First-principles data

Q: What does PBE+D3(BJ) give for the point defect V_Pt⁰ (next to 6 Te) in PtSTe in P-3m1 (supercell size: 24 atoms, reference: pure elements)?
A: The defect formation enthalpy ΔHf is 1.67 eV.

Task: estimate the PBE result for the point defect V_Ti⁰ (site 1 of 3) in IrTi3Si4 in Pm (supercell size: 32 atoms, reference: pure elements).
Answer: defect formation enthalpy ΔHf 1.86 eV

Task: estimate the PBE result for the point defect H_i⁰ in Zn2MgO3 in P3m1 (supercell size: 36 atoms, reference: pure elements).
Answer: defect formation enthalpy ΔHf 1.22 eV

Q: What does PBEsol give for the point defect S_Hg⁰ in Zn3HgS4 in P-4m2 (32-atom supercell, +1.2% in-plane biaxial strain, (001)-oriented in the ordered crystal's frame, pure-element reservoirs)?
A: The defect formation enthalpy ΔHf is 2.17 eV.